GGA-PBE run on PtNiAlAs in Pmn21, (001) biaxial strain, ε = +1.5% finished: volume = 15.3 Å³ per atom